Computed values

With PBEsol ΔSCF on r2SCAN+rVV10 geometries, we obtain for a surface O atom (bonded to Ga and In; accepting an H bond from N; 1.2 Å below the adsorbate-free surface's top heavy atom) beside reacted ZrCp(NMe2)3 (turned into C11H24N3Zr (with H from the slab, on Ga and O)) on amorphous InGaZnO4 with 6.9 OH groups/nm² (adsorbate coverage of 0.86 per nm²) (remark: its lab check passed, but had no case like this; one small patch, and a learned potential made the glass; the surface is metastable, as it has a lower form; other products may be lower) an EB(O 1s) (adsorbate-free surface E_vac = 0, calibrated to one experimental line) of 534.60 eV and an O 1s relative binding energy (substrate line set to zero) of -0.04 eV. With r2SCAN ΔSCF on r2SCAN+rVV10 geometries, we obtain for a surface O atom (bonded to S of the adsorbate; 1.5 Å above the adsorbate-free surface's top heavy atom) beside reacted SF4 (split into F2OS (with O from the slab, on Ir) and 2 × F (on Ir)) on Ir(111)-(2×2) with 0.25 ML of O in fcc sites (adsorbate coverage of 0.98 per nm²) (remark: its lab check passed, but had no case like this; other products may be lower) an O 1s core-level binding energy (CLBE, Fermi-level reference, aligned to one measured peak) of 531.17 eV. Calculations on an O atom (bonded to C and Al; accepting an H bond from O) of intact adsorbed AlMe2(OiPr) on Si(100)-(2×1) with one OH and one H coadsorbed on each dimer in a non-alternating arrangement along the row (adsorbate coverage of 0.85 per nm²) with r2SCAN ΔSCF on r2SCAN+rVV10 geometries (remark: its lab check passed, but had no case like this) yield an EB(O 1s) (adsorbate-free surface E_vac = 0, calibrated to one experimental line) of 535.36 eV. With HSE06 ΔSCF on r2SCAN+rVV10 geometries, we obtain for a surface O atom (bonded to H and 2 Al, and to Al of the adsorbate; donating 2 H bonds to O; 0.1 Å above the adsorbate-free surface's top heavy atom) beside the adsorbed product of the step O-AlMe2* + O3 → O-AlMe(CH2-OOOH)* (earlier: AlMe3 monomer binds at O-H and loses Me as CH4) on hydroxyl-covered (0001) face of alpha-Al2O3 bearing 15.3 bridged OH groups per square nanometre (adsorbate coverage of 0.73 per nm²) (remark: its lab check passed, but had no case like this; the product may have lower forms) an EB(O 1s) (adsorbate-free surface E_vac = 0, calibrated to one experimental line) of 535.85 eV and an O 1s relative binding energy (substrate line set to zero) of 1.70 eV.